DFT results

Within HSE06-D3//r2SCAN+rVV10, HBr adsorbed on β-Si3N4(10-10) with 4.5 NH2 and 4.5 NH per nm² (coverage 0.76 per nm², reacted: split into Br (unbound) and H (on N), 1 Br-H bond opened) (remark: not checked against measurements; other products may be lower) is found to have an energy of reactive adsorption from the gas phase, negative for exothermic adsorption of -1.88 eV. Within RPBE-D3//r2SCAN+rVV10, acetylacetone (enol) adsorbed on bare Si(111), with adatoms and rest atoms (2×2) (coverage 0.65 per nm², reacted: split into C5H7O2 (on Si) and H (on Si), 1 O-H bond opened) (remark: the same calculation in r2SCAN+rVV10 missed its lab check; other products may be lower) is found to have an energy of reactive adsorption from the gas phase, negative for exothermic adsorption of -2.00 eV.